{"formula": "monoclinic Pd₂RaBa₃O₆", "sg": "C2", "xc": "PET-MAD-S 1.6 (machine-learned potential)", "shear modulus (Hill average) [GPa]": 44.62, "Young's modulus (Hill average) [GPa]": 115.0, "highest zone-centre vibration of the computed cell [cm⁻¹]": 564.4, "Poisson's ratio (Hill average)": 0.289, "longitudinal speed of sound in a polycrystal [km/s]": 4.511, "transverse speed of sound in a polycrystal [km/s]": 2.457}
{"formula": "cubic PdZrSr₂O₆", "sg": "Fm3̄m", "xc": "DFT (PBEsol)", "shear modulus (Hill average) [GPa]": 91.92, "Young's modulus (Hill average) [GPa]": 234.2, "elastic constant C11 [GPa]": 360.4, "elastic constant C12 [GPa]": 78.70, "elastic constant C44 [GPa]": 68.62, "highest zone-centre vibration of the computed cell [cm⁻¹]": 820.4}